Simulation summary

We ran r2SCAN on the recoil ejection of Ge from the surface of bare Si0.5Ge0.5(100), with buckled dimers (p(2×2)) (kick 50° from the outward normal at a random open azimuth to the Ge atom, which has 2 Ge-Ge and 1 Ge-Si bonds to the surface and is outermost, 1.22 nm² cell at 0 K) and found that its mean length of its Ge-Ge bonds to the surface (before the kick) is 2.54 Å and its Ge–Si internuclear separation for the bond holding it to the surface before the recoil is applied is 2.46 Å.